First-principles data

According to r²SCAN+rVV10, amorphous silicon-selenium (12 at.% Si and 88 at.% Se) (remark: a learned potential made the glass; this method failed its lab check; its conductivities tend to be low) has a Allen-Feldman thermal conductivity at 300 K of 0.129 W/(m K) and a thermal diffusivity at 300 K of 0.104 mm²/s.
At the r²SCAN+rVV10 level, amorphous Ag15Ge9Te56S20 (remark: a learned potential made the glass; this method failed its lab check; its conductivities tend to be low) shows a Allen-Feldman thermal conductivity at 300 K of 0.152 W/(m K) and a thermal diffusivity at 300 K of 0.113 mm²/s.
At the r²SCAN+rVV10 level, amorphous arsenic-selenium-sulfur (26 at.% As, 43 at.% Se and 31 at.% S) (remark: a learned potential made the glass; this method failed its lab check; its conductivities tend to be low) shows a Allen-Feldman thermal conductivity at 300 K of 0.139 W/(m K) and a thermal diffusivity at 300 K of 0.102 mm²/s.
According to r²SCAN+rVV10, amorphous Si20.4B9.1Ge3.6Li3.3O63.5 (remark: a learned potential made the glass; this method failed its lab check; its conductivities tend to be low) has a Allen-Feldman thermal conductivity at 300 K of 0.762 W/(m K) and a thermal diffusivity at 300 K of 0.439 mm²/s.
According to r²SCAN+rVV10, amorphous tin-germanium-antimony-tellurium (12 at.% Sn, 30 at.% Ge, 19 at.% Sb and 39 at.% Te) (remark: a learned potential made the glass; this method failed its lab check; its conductivities tend to be low) has a Allen-Feldman thermal conductivity at 300 K of 0.163 W/(m K) and a thermal diffusivity at 300 K of 0.127 mm²/s.
According to r²SCAN+rVV10, amorphous La40Sr35Zr17Hf8 oxide (remark: a learned potential made the glass; this method failed its lab check; its conductivities tend to be low) has a Allen-Feldman thermal conductivity at 300 K of 0.711 W/(m K) and a thermal diffusivity at 300 K of 0.339 mm²/s.
At the r²SCAN+rVV10 level, amorphous SiB2.292N0.875 (2.446 g/cm3) (remark: a learned potential made the glass; the alloy has partly unmixed; this method failed its lab check; its conductivities tend to be low) shows a Allen-Feldman thermal conductivity at 300 K of 1.06 W/(m K) and a thermal diffusivity at 300 K of 0.483 mm²/s.
At the r²SCAN+rVV10 level, amorphous Si32.8Zr7.2O19.8N40.2 (remark: a learned potential made the glass; this method failed its lab check; its conductivities tend to be low) shows a Allen-Feldman thermal conductivity at 300 K of 1.06 W/(m K) and a thermal diffusivity at 300 K of 0.514 mm²/s.
According to r²SCAN+rVV10, amorphous Si18.6Al7.8La6.3Sr4.5O62.8 (remark: a learned potential made the glass; this method failed its lab check; its conductivities tend to be low) has a Allen-Feldman thermal conductivity at 300 K of 0.727 W/(m K) and a thermal diffusivity at 300 K of 0.364 mm²/s.
At the r²SCAN+rVV10 level, amorphous silver-silicon-sulfur (20 at.% Ag, 24 at.% Si and 56 at.% S) (remark: a learned potential made the glass; this method failed its lab check; its conductivities tend to be low) shows a Allen-Feldman thermal conductivity at 300 K of 0.268 W/(m K) and a thermal diffusivity at 300 K of 0.167 mm²/s.
According to r²SCAN+rVV10, amorphous germanium-antimony-selenium (31 at.% Ge, 31 at.% Sb and 38 at.% Se) (remark: a learned potential made the glass; this method failed its lab check; its conductivities tend to be low) has a Allen-Feldman thermal conductivity at 300 K of 0.165 W/(m K) and a thermal diffusivity at 300 K of 0.120 mm²/s.
At the r²SCAN+rVV10 level, amorphous Hf44Si35Al21 oxide (remark: a learned potential made the glass; this method failed its lab check; its conductivities tend to be low) shows a Allen-Feldman thermal conductivity at 300 K of 0.694 W/(m K) and a thermal diffusivity at 300 K of 0.315 mm²/s.
According to r²SCAN+rVV10, amorphous Si21.7Ti8.5Al3.7O66 (remark: a learned potential made the glass; this method failed its lab check; its conductivities tend to be low) has a Allen-Feldman thermal conductivity at 300 K of 0.884 W/(m K) and a thermal diffusivity at 300 K of 0.495 mm²/s.
At the r²SCAN+rVV10 level, amorphous Zr28Hf3.4Al2.4O66.3 (remark: a learned potential made the glass; this method failed its lab check; its conductivities tend to be low) shows a Allen-Feldman thermal conductivity at 300 K of 1.02 W/(m K) and a thermal diffusivity at 300 K of 0.408 mm²/s.
According to r²SCAN+rVV10, amorphous tin-germanium-selenium (14 at.% Sn, 17 at.% Ge and 69 at.% Se) (remark: a learned potential made the glass; this method failed its lab check; its conductivities tend to be low) has a Allen-Feldman thermal conductivity at 300 K of 0.138 W/(m K) and a thermal diffusivity at 300 K of 0.108 mm²/s.
According to r²SCAN+rVV10, amorphous Sn23.3Si10O66.7 (remark: a learned potential made the glass; this method failed its lab check; its conductivities tend to be low) has a Allen-Feldman thermal conductivity at 300 K of 0.660 W/(m K) and a thermal diffusivity at 300 K of 0.293 mm²/s.